Simulation summary

PBEsol gives substitutional Nb on the Ir site at the 1/2⟨110⟩ 60° dislocation in iridium (Fm-3m, No. 225) (Burgers vector 1/2⟨110⟩, line along ⟨110⟩, glide plane (111), one defect per 8.1 Å of line) a Löwdin charge on Nb at the dislocation core of 0.15 e, a separation between the most favourable binding site and the centre of the dislocation core of 2.1 Å and an excess Voronoi volume of the lowest-energy site, evaluated in the undecorated dislocation core of 4.3 %.